First-principles data

DFT-r2SCAN predicts that Sr2CuAuO4 [P4/mmm] has a density ρ of 6.879 g/cc, an average distance from each atom to its closest neighbor of 2.095 angstrom, a length of lattice vector a of 3.693 angstrom, a unit-cell edge length c of 8.845 angstrom and an average distance from the Sr site to its 8 nearest neighbors of 2.652 angstrom. DFT-r2SCAN predicts that AgAl4 [I4/m, tetragonal] has a density ρ of 4.390 g/cc, an average distance from each atom to its closest neighbor of 2.810 angstrom, a length of lattice vector a of 6.348 angstrom, a unit-cell edge length c of 4.051 angstrom and an average distance from the Ag site to its 12 nearest neighbors of 2.850 angstrom.